According to PET-OMat-S (machine-learned potential), HfMoWTiO8 in Pmmm (-1% biaxial strain in the (100) plane) (remark: doubtful: it relaxed to a cell whose proportions differ from the given one's by over 8%) has a volume of 11.9 Å³ per atom.